Within the study of doping limits (r²SCAN+rVV10, against HSE06's band edges), GeSi$_2$ in Pbam, No. 55 is found to have an E$_F$ − E$_V$ at the p-type doping limit of -0.81 eV and an n-type Fermi-level pinning position below the conduction band edge of -0.55 eV.